AlGa3N2PSb in Imm2 by HSE (remark: doubtful: it includes the strain energy of another functional's geometry) => E_mix (ref. Ga4N2PSb and Al4N2PSb, both Amm2) 3.577 meV per atom